Computed values

r2SCAN meta-GGA predicts that a Cl substitutional on Te (site 1 of 2) in Cu2Al2STe3 (space group C2) (1 in 12) has a theoretical largest E_g near the Fermi energy of 1.345 eV and a theoretical energy gap between occupied and unoccupied states of 0.000 eV. mBEEF gives a Sb substitutional on Si (site 1 of 4) in SnSi4C5 (space group P3m1) (1 in 16) a theoretical largest E_g near the Fermi energy of 1.068 eV and a theoretical energy gap between occupied and unoccupied states of 0.000 eV.